Calculated properties

formula, space group, theory, remark, result
VZn3Ga3, R-3m, PBEsol, without LO-TO splitting, highest Γ-point phonon frequency 291 cm⁻¹
Sc₄BS₃, "Cmmm, orthorhombic", r2SCAN, -, lattice constant a 7.362 Å; b-axis length 10.31 Å; c 3.619 Å; mass density 3.466 g/cm^3; average nearest-neighbor distance ⟨dNN⟩ 2.494 Å
SrSnO3, R-3, PBEsol, -, minimum optical phonon frequency ω_min at the Γ point (imaginary modes negative) 131.1 cm⁻¹
Mg₂Y, "Fd3̄m, cubic", PBEsol, -, electron-phonon resistivity at 300 K 50.5 uOhm cm